compound; symmetry; case; theory; remark; CRTA conductivity divided by the bulk value at identical τ
copper dialuminide; I4/mcm, #140; freestanding NW (wire axis ∥ [001], D = 1.72 nm), 78 atoms per repeat, as Al52Cu26, 300 K, current along the wire; RPBE on rescaled r2SCAN geometries; not checked against measurements; 0.158